Simulation summary

When the gas-phase reaction Al(tBu)3 + NH3 → Al(tBu)2(NH2) + isobutane is calculated with transition-state theory on ωB97M(2)//PBE0-D3(BJ) (remark: not checked against measurements; the barrier from the reactants' complex may be much higher), the log10 of the effective first-order rate constant in s⁻¹ for 100 Pa of coreactant at 200 °C is 0.5, the log10 of the effective first-order rate constant in s⁻¹ for 100 Pa of coreactant at 300 °C is 0.9 and the log10 of the effective first-order rate constant in s⁻¹ for 100 Pa of coreactant at 400 °C is 1.1.

When a slab model of the orthorhombic Pca21 HfO2 (111) surface (free-standing, 3 cation layers) (polar along c, each face carrying 4 H2O per 45 Å² surface cell) is calculated with r2SCAN+rVV10 (remark: not checked against measurements), the bulk-referenced out-of-plane strain between cation planes 1 and 2 (labeled from the face with positive bound polarization charge) is 1.0 % and the bulk-referenced out-of-plane strain between cation planes 2 and 3 (labeled from the face with positive bound polarization charge) is 0.3 %.

We ran PBEsol on r2SCAN+rVV10 geometries on SrTiO3 (perovskite) ((110) layer biaxially strained by +0.5%, P1 space group, pseudocubic a axis no longer than b) (remark: not checked against measurements; its symmetry isn't settled) and found that its average a-axis dynamical effective charge of oxygen is -3.23 e, its mean Born effective charge Z*bb of O is -3.22 e and its Born effective charge along c averaged over all O ions is -3.13 e.

When one impact of a neutral 25 eV Ar atom on Si0.5Ge0.5(100)-(2×1), with one Cl on each dimer atom (incident along the normal, on a line that passes 1.58 Å from Cl 1.9 Å above the top and 1.82 Å from Si 2.5 Å below the top, slab at 0 K, depths below the host's highest atom, negative above it) is calculated with r2SCAN molecular dynamics (remark: the total energy wasn't well conserved; one trajectory, not a mean), the kinetic energy of the substrate at t = 33.3 fs is 4.41 eV, the kinetic energy of the substrate at t = 41.2 fs is 7.45 eV, the kinetic energy of the substrate at t = 85.5 fs is 6.02 eV, the kinetic energy of the substrate at t = 190.2 fs is 6.48 eV, the kinetic energy of the substrate at t = 271.2 fs is 9.82 eV and the kinetic energy of the substrate at t = 352.2 fs is 7.10 eV.

When the aqueous equilibrium [Ni(C5H7O2)(H2O)4]⁺ ⇌ [Ni(C5H7O2)(OH)(H2O)3] + H⁺ (ligand, in any protonation state: acetylacetonate) is calculated with r2SCAN-D4/SMD//B3LYP-D4 with no outer waters and a literature proton hydration energy (remark: the same calculation in ωB97M-V/SMD missed its lab check; the method's mean absolute error on like measurements is 4.0 log units), the pKa value at 25 °C is 13.6.

When an In atom (bonded to 5 O and 1 H; to 6 O without the defect; 2.31 Å from the defect) at an O vacancy holding one H (charge -1; as H on metal; the missing O was bonded to 2 In, 1 Ga and 1 Zn; nearest metals Zn at 1.9 Å, In at 2.0 Å, In at 2.5 Å, Ga at 2.6 Å and Zn at 3.2 Å) in amorphous InGaZnO_x (In/Ga/Zn molar ratio 2/1/2) is calculated with LAK on r2SCAN geometries (remark: such values missed their lab check, which had only other elements; a learned potential made the glass; metals trap two of the electrons, and in HSE06 such forms are almost never as stable as charge +1), the ¹¹⁵In nuclear quadrupole coupling constant (C_Q) is 197 MHz.

We ran r2SCAN ΔSCF on r2SCAN+rVV10 geometries on an F atom (bonded to 3 Mo of the surface; one of 2 alike) of reacted F2 (split into 2 × F (on Mo)) on Mo(110), with half a layer of O in threefold hollows (2×1) (coverage 0.89 per nm²) (remark: not checked against measurements; other products may be lower) and found that its F 1s XPS chemical shift referenced to F bonded to F in gas-phase F2, with the work function of the surface without adsorbate added is -7.27 eV, its initial-state F 1s CLS vs F bonded to F in F2(g), with the adsorbate-free surface work function Φ added is -2.37 eV and its final-state effect on the fluorine 1s core-level shift from fluorine bonded to another F atom in an isolated F2 molecule after vacuum-level alignment with the adsorbate-free surface's work function is -4.90 eV.

We ran DLPNO-CCSD(T)/CBS//B3LYP-D4 plus ωB97M-V/SMD solvation on the solution-phase reaction H2O + Si(GeH3)3(OSiH3) → Si(OH)(GeH3)2(OSiH3) + GeH4 (solvent: water) (un-ionized molecules at 1 M in pure water, without explicit solvation) (remark: checked against only a few measurements) and found that its G(products) − G(reactants) at 25 °C is -79.5 kJ/mol.

We ran rev-vdW-DF2 on the band of the Si-H stretch of SiH3 bonded to Si (mixed with the symmetric Si-H stretch of SiH2 bonded to Ge and Si; 3 modes per cell) at the reacting site after the step Si2H6(g) → Si2H5* + H* (at neighbouring atoms of two dimers in one row (bare Si and bare Ge)) on clean, 2×1-reconstructed (001) face of silicon (2.4 nm² supercell) (remark: the product may have lower forms) and found that its average bond length for the stretching mode is 1.499 Å.

When intact adsorbed tBuCOOH on uncovered (0001) face of ruthenium (adsorbed at a surface density of 0.99 × 10¹⁴ per cm²) is calculated with r2SCAN on r2SCAN+rVV10 geometries, the work function after adsorption is 4.07 eV.

We ran r²SCAN on amorphous Ta2O5 with one added Mo atom (net charge +4, Fermi energy at midgap, cell average over ground-state sites) (remark: not checked against measurements; a learned potential made the glass) and found that its E_sol vs. bulk Mo is -1.68 eV and its solution energy relative to a free Mo atom is -7.30 eV.

We ran rev-vdW-DF2 on the surface reaction Al(CH3)2BrCl_ads → Al(CH3)2Br_ads + Cl_ads on Al3Sc(111), Al/Sc termination (remark: this method missed its lab check) and found that its activation barrier relative to the adsorbed reactant is 0.16 eV.